DFT results

According to DFT-r2SCAN, Sr2NpVO6 (P21/c) has an elastic constant (C46) of 0.7 GPa.
At the DFT-r2SCAN level, monoclinic Cs3HS2O8 (C2/m) shows an elastic constant (C11) of 36.9 GPa, an elastic constant (C12) of 18.4 GPa, an elastic constant (C13) of 14.8 GPa, an elastic constant (C22) of 48.3 GPa, an elastic constant (C23) of 15.4 GPa and an elastic constant (C33) of 31.7 GPa.
According to DFT-r2SCAN, monoclinic MgPt2 (C2/m) has an elastic constant (C46) of 12.5 GPa.
According to DFT-r2SCAN, hexagonal La2GaAl2Si (P-6m2) has an elastic constant (C11) of 169 GPa, an elastic constant (C12) of 45.4 GPa, an elastic constant (C13) of 39.3 GPa, an elastic constant (C33) of 107 GPa and an elastic constant (C44) of 62.3 GPa.